According to RPBE//rev-vdW-DF2, the Ru(acac)3* → Ru(CH₃C(O)CHC(CH₂)O)(acac)2* + H* step on ruthenium (0001) bearing 13.2 adsorbed Al atoms per nm² (1.59 nm² cell, acac: acetylacetonate) (remark: the surface itself rearranges; the search may have missed a lower arrangement of the layer; the reactant is unbound in this method, so this means little) has a forward activation barrier from the adsorbed reactant of 0.86 eV.